DFT results

bixbyite indium oxide, native O interstitial complexed with a Ti-on-In substitution, charge +2, spin 1/2, on the In site with 6 O at a mean 2.19 Å, about C1 symmetry, nucleus: In with 6 O at 2.10 to 2.31 Å, 4.52 Å from the atom with the most spin by r2SCAN on HSE06 geometries → C_Q(¹¹⁵In) 193 MHz, net spin within the atom's Voronoi cell -0.001 electrons
monoclinic hafnium oxide (P2_1/c), interstitial Cu atom complexed with an In-on-Hf substitution, charge +1, spin 1/2, about C1 symmetry, nucleus: In with 7 O at 2.11 to 2.38 Å and 1 Cu at 2.51 Å, part of the defect, 2.51 Å from the atom with the most spin by PBEsol on HSE06 geometries → C_Q(¹¹⁵In) -114 MHz, net spin within the atom's Voronoi cell -0.002 electrons